First-principles data

| crystal | space group | system | functional | remark | result |
|---|---|---|---|---|---|
| MgIn2Cl4 | C2/m, #12 | - | DFT (LDA) | - | cell volume per atom 23.5 A^3/atom |
| Na2CuAsS4 | I-42m, #121 | - | r2SCAN+SOC | doubtful: it includes the strain energy of another functional's geometry | formation energy from the elements -0.62 eV per atom |
| Ni2SnSb | P-6m2, #187 | - | vdW-DF3-opt2 | - | DOS near EF (about ±0.2 eV) 0.497 states/eV per atom; average electron speed at the Fermi level 6.484 10⁵ m/s |
| WNbC2 | Pmm2 | on the lattice of WMoC2 | DFT-r2SCAN | - | average nearest-neighbor distance 2.174 Å; average Nb-site bond length (6 nearest neighbors) 2.222 Å |